amorphous InGaZnO4 (cooled at 3 K/ps), Ga atom (bonded to 5 O at 1.83 to 2.10 Å), defect-free, quenched sample 7 by r2SCAN (remark: such values missed their lab check; a learned potential made the glass) => quadrupole interaction constant C_Q of the ⁷¹Ga nucleus -7.3 MHz, η (EFG) 0.53